Q: What does r²SCAN+rVV10 with HSE06 band edges give for Imma Zn₂SnO₄(010) [spinel (110)] on top of Pn3̄m Cu₂O(110)?
A: The valence offset (film less substrate) is -1.55 eV and the conduction offset (film less substrate) is -0.68 eV.

Q: What does DFT-r2SCAN give for crystalline Ta₃Zr deposited on ZrO₂, with 4.5 O/nm² at the interface (remark: a learned potential made the glass; this method failed its lab check)?
A: The effective work function is 3.771 eV.

Q: What does r²SCAN+rVV10 with HSE06 band edges give for a Cd(101̄0) contact to ML SnS₂ (remark: this method failed a lab check: a barrier's change between two contacts, against spectra)?
A: The electron barrier is 0.142 eV and the hole barrier is 2.322 eV.

Task: estimate the r²SCAN+rVV10 result for Pm-3n Mo3Si(100) on I41/a SrMoO4(101).
Answer: shortest distance across 2.07 Å and interface dipole 1.93 eV

Q: What does HSE06 + SOC give for the InSb₀.₇₅As₀.₂₅/In₀.₉₃₇₅Ga₀.₀₆₂₅As₀.₅Sb₀.₅ heterojunction on InAs₀.₅Sb₀.₅(001) (remark: a layer has next to no gap)?
A: The electron barrier from the first layer into the second is -0.157 eV, the hole barrier from the first layer into the second is 0.194 eV, the computed first layer's gap is -0.006 eV and the computed second layer's gap is 0.031 eV.

Q: What does r²SCAN+rVV10 give for P63/mmc MoS2(0001) on R-3m CdCN2(11-20)?
A: The work of separation is 0.37 J/m², the shortest distance across is 2.92 Å and the interface dipole is -0.16 eV.

Task: estimate the r²SCAN+rVV10 result for Fm-3m BaF2(111) on monolayer GaSe (remark: an idealized interface; this method failed its lab check).
Answer: inverse interface capacitance with frozen ions 8.8 m²/F and added equivalent oxide thickness with frozen ions 3.0 Å

Task: estimate the dielectric-dependent PBE0 result for Nb₀.₉Zr₀.₁O₂.₄₅/ML WS₂ (remark: a learned potential made the glass; this method failed its lab check).
Answer: computed insulator gap 5.380 eV

Task: estimate the r²SCAN+rVV10 with HSE06 band edges result for P4̄3m Cu₃NbS₄(110) on top of P2₁/m PbTi₃O₇(100).
Answer: valence offset (film less substrate) 1.20 eV and conduction offset (film less substrate) 0.49 eV

Task: estimate the r²SCAN+rVV10 result for a Pmn2₁ Cu₂CdSiSe₄(010)/P3̄m1 Mg₃Sb₂(101̄1) junction.
Answer: work of separation 0.49 J/m², shortest distance across 2.44 Å and interface dipole 0.54 eV

Task: estimate the r²SCAN+rVV10 result for a F4̄3m BeSe(110)/P3̄m1 Rb₂PtC₂(101̄0) junction.
Answer: work of separation 0.22 J/m², shortest distance across 3.50 Å and interface dipole 1.15 eV

Task: estimate the DFT-r2SCAN result for substitutional N on the Ge/Si site at the CoSi₂(001)/Si₀.₅Ge₀.₅(001) interface (1.62×10¹⁴ per cm²) (remark: another sort of site lies lower; the contact is strongly strained; an idealized interface; this method failed its lab check).
Answer: energy relative to the main interface site (in place of Ge, in the interior of Si0.5Ge0.5) 2.74 eV, energy relative to the main interface site (as an interstitial, in the interior of Si0.5Ge0.5) 2.00 eV, energy relative to the main interface site (in place of Ge, in the seventh atomic layer of Si0.5Ge0.5) 2.73 eV, energy relative to the main interface site (in place of Si, in the third atomic layer of Si0.5Ge0.5) 2.33 eV, energy relative to the main interface site (in place of Ge, in the first atomic layer of Si0.5Ge0.5) 1.24 eV and energy relative to the main interface site (in place of Si, in the first atomic layer of Si0.5Ge0.5) 0.88 eV